Computed values

HSE06 on r2SCAN geometries run on non-crystalline In-Ga oxide of metal composition In:Ga = 1:5, O atom (bonded to 4 Ga; 3.96 Å from the defect) at interstitial H (charge +1; as a hydroxyl; nearest metals Ga at 2.3 Å, Ga at 2.5 Å, Ga at 2.6 Å, Ga at 2.7 Å and Ga at 2.9 Å) (remark: such values missed their lab check; a learned potential made the glass) finished: quadrupole coupling C_Q of ¹⁷O = -2.43 MHz
HSE06 on r2SCAN geometries run on amorphous Ga-Zn oxide (Ga:Zn = 5:1), O atom (bonded to 2 Ga and 1 Zn; 2.46 Å from the defect) at interstitial H (charge -1; as H on metal; nearest metals Ga at 1.5 Å, Zn at 2.1 Å, Ga at 2.5 Å, Ga at 2.8 Å and Ga at 2.9 Å) (remark: such values missed their lab check; a learned potential made the glass; usually not the lowest form at this charge) finished: quadrupole coupling C_Q of ¹⁷O = 5.49 MHz